## β-Si₃N₄(0001) surface with 6.0 NH₂ and 6.0 NH groups per nm², Cl atom (in Cl3H5HfN3Ti; bonded to Ti; one of 2 alike) of the adsorbed product of the step Hf-N-H* + TiCl4 → Hf-N-TiCl3* + HCl (earlier: HfCl4 binds at N-H and loses Cl as HCl, then NH3 replaces the grafted group's Cl with NH2, releasing HCl (three times)), surface coverage 0.67 nm⁻²
r2SCAN+rVV10 results
remark: the product may have lower forms
bond length d(Cl-Ti): 2.34 angstrom
z − z(top heavy atom of the adsorbate-free surface): 2.2 angstrom